Computed values

PET-OMat-S (machine-learned potential) gives SnSi6C7 (I-4m2) (-2% biaxial strain in the (001) plane) a ΔE vs. the undeformed cell of 11.16 meV per atom and a mean in-plane stress σ_∥ (positive = tensile) of -8.225 GPa. PBE predicts that Ru4Co (R-3m) (+2.4% biaxial strain in the (0001) plane) has a perpendicular strain ε_⊥ along the (0001) normal of -1.145 %. PET-OMat-S (machine-learned potential) gives Hg2ZnTe3 (C2) (-1% biaxial strain in the (100) plane) (remark: without LO-TO splitting) a highest optical phonon frequency at Γ of 185 cm^-1. r2SCAN+rVV10 predicts that Zr2W2Se7Te (P3m1, No. 156) (lattice parameters set to W2Mo2Se7Te values) has a density of states N(E) averaged over approximately E_F ± 0.4 eV of 0.367 states/eV per atom.